Computed values

monoclinic (P21/c) Hf<sub>0.5</sub>Zr<sub>0.5</sub>O<sub>2</sub> where Al and Y occupy 3.12% and 3.12% of the cation sites and compensating vacancies occupy 1.56% of the O sites (stress-free, one quasi-random Hf15Zr15AlYO63 cell) was studied in r2SCAN (remark: not checked against measurements), where its short lattice constant of the pseudocubic cell equals 5.144 Å, its intermediate pseudocubic lattice constant equals 5.198 Å and its longest pseudocubic lattice constant equals 5.299 Å. Within r2SCAN+rVV10, RuCp2 adsorbed on bare MgO(100) (coverage 0.71 per nm², intact) is found to have an adsorbate charge state from Bader charge analysis (net charge, electron gain negative) of -0.07 e and a vacuum level shift ΔE<sub>vac</sub> due to adsorption of -0.02 eV. Fe-for-Ga substitution at the (10-10) 180° domain wall of wurtzite-structure GaN (the zigzag inversion boundary IDB*, charge 0, one defect per 99 Å² of wall) was studied in r2SCAN+rVV10, where its minimum bond length at Fe in the minimum-energy configuration at the domain wall equals 1.95 Å, its AIM charge of Fe (Bader partitioning) at its optimal site at the domain wall equals 1.53 e, its magnetic moment of Fe (at its best place at the wall) equals 3.89 μB, its shortest Fe bond length in the preferred domain equals 1.96 Å, its Fe Bader charge in the more stable domain equals 1.54 e and its magnetic moment of Fe (in its preferred domain) equals 3.90 μB. The Zr–O complex (Zr<sub>In</sub>–O<sub>i</sub>) in bixbyite In<sub>2</sub>O<sub>3</sub> (charge +1, C1 symmetry, local vibrational mode: the highest of 2, mainly a stretch of O-O) was studied in HSE06 at r2SCAN's lattice (remark: its lab check passed, but had no case like this), where its ω<sub>harm</sub> equals 1006 cm⁻¹. The substitutional Si-P pair (both on Cu sites) in cubic Cu (space group No. 225) (108-site supercell, 3.70 Å apart, on lattice sites 3.57 Å apart, sharing 4 host neighbours) was studied in RPBE on rescaled r2SCAN geometries (remark: the same calculation in r2SCAN missed its lab check on indium's pairs in Cu and Ag; may not be converged with the k-mesh), where its pair binding energy (positive when binding is favorable) equals 0.022 eV. Within r2SCAN+rVV10, the BCl<sub>3</sub>/RuAl(110) adsorption system with a bare substrate (coverage 1.00 per nm², intact) (remark: this method missed its lab check; at best metastable, as a reacted form is lower in r2SCAN+rVV10) is found to have an E<sub>slab</sub>+ads − E<sub>slab</sub> − E<sub>ads</sub>,free of -0.85 eV. Ga_Ti at the unstable stacking fault along the 1/2[1-10] slip path on (110) in cubic TiN (space group No. 225) was studied in r2SCAN (remark: not checked against measurements; the reference site may not be converged), where its E<sub>seg</sub> at the site nearest the fault plane, negative for binding equals -0.339 eV. the gas-phase dissociation SeBr(NH2) → SeBr + NH2 was studied in ωB97M-V//ωB97X-D3(BJ) (remark: not checked against measurements), where its bond strength (BDE, 0 K) equals 2.51 eV.